Computed values

Q: What does DFT-LDA give for Pb2ZnS2Te in I4mm (at 6 GPa)?
A: The calculated bandgap energy is 0.00 eV.

Task: estimate the PBE0 result for Ca₃GeSe₄ in Pm3̄m.
Answer: calculated bandgap energy 1.98 eV

Task: estimate the r²SCAN result for InAlO₃ in R3̄c (lattice parameters set to ScInO₃ values).
Answer: calculated bandgap energy 1.71 eV

Measurements on unstrained Ga0.5In0.5Sb (alloy, F-43m) find a band gap of 0.34 eV.
Task: estimate the DFT-LDA result for CuPt-ordered InGaSb2 in R3m (-1.2% biaxial strain in the (0001) plane).
Answer: calculated bandgap energy 0.00 eV

Task: estimate the rev-vdW-DF2 result for a sheet of Hf2TiS3Se3 (+2% biaxial strain in its plane).
Answer: calculated bandgap energy 0.52 eV

Q: What does GGA-PBE give for Na2O in Pn-3m (on the lattice of Ag2O)?
A: The calculated bandgap energy is 0.74 eV.

Q: What does HSE06@PBE give for Ge₃SiO₈ in P2 (biaxial ε∥ = -1.5%, (100) plane)?
A: The calculated bandgap energy is 4.80 eV.

Task: estimate the HSE06@PBE result for AlGaAsSb in Cm.
Answer: calculated bandgap energy 0.91 eV

Q: What does GGA-PBEsol give for Rb₂SBr₃I₃ in R3m (+1.5% [0001]/[11̄00] shear strain)?
A: The calculated bandgap energy is 0.59 eV.

Q: What does r²SCAN give for CdSnMgO3 in Pmm2?
A: The calculated bandgap energy is 0.80 eV.

Q: What does GGA-PBEsol give for AlGa₂Y₂N₅ in I4̄m2?
A: The calculated bandgap energy is 0.89 eV.

Task: estimate the DFT-LDA result for GaIn₇As₈ in Pm (biaxial ε∥ = -2.25%, (001) plane).
Answer: calculated bandgap energy 0.00 eV

Q: What does HSE06@PBE give for Al₄N₃P in Pm (biaxial ε∥ = +0.5%, (001) plane)?
A: The calculated bandgap energy is 1.40 eV.

Task: estimate the GGA-PBE result for Cd3Al in P-6m2 (on the lattice of In3Al).
Answer: calculated bandgap energy 0.00 eV

As measured, BaTiO3 (tetragonal, P4mm) has a band gap of 3.3 eV.
Task: estimate the GGA-PBE result for orthorhombic BTO.
Answer: calculated bandgap energy 2.37 eV

Task: estimate the vdW-DF-cx result for Na2GeO3 in Cmc21 (+3% biaxial strain in the (001) plane, other dimensions held).
Answer: calculated bandgap energy 3.08 eV